rev-vdW-DF2 predicts that one copper atom incorporated on the titanium sublattice of TiSi at 3.1 Å below the Si/Ti-terminated (210) face (in the b < c < a setting) has a height h of Cu above the top atoms of the bare surface of -2.67 Å, a Cu off-centering distance of 0.48 Å, a minimum Cu–Si interatomic distance of 2.52 Å, a minimum Cu–Ti interatomic distance of 2.70 Å, a partial charge on Cu from Bader analysis of -0.10 e and a maximal displacement magnitude among host atoms of 0.21 Å.